Simulation summary

DFT-HSE06 run on KPN2 (Fd-3m) finished: density = 3.215 g/cm³, mean distance to the nearest neighbour = 1.969 Å, lattice constant a = 7.400 Å, mean distance from the K site to its 20 nearest neighbours = 3.123 Å
DFT-PBEsol run on orthorhombic dicadmium stannate (Cd2SnO4) (Pbam, orthorhombic), (100) in-plane biaxial strain of +2.4% finished: energy relative to the unstrained cell = 9.776 meV/atom, mean in-plane stress, positive in tension = 5.001 GPa
DFT (LDA) run on monoclinic ordered GeS1.5Se0.5 (Pm, monoclinic), (100) in-plane biaxial strain of +1% finished: volume = 19.5 Å³/atom
HISS run on cubic Al1 Co1 Ir1 Zr1 (F-43m, cubic) finished: volume = 15.2 Å³/atom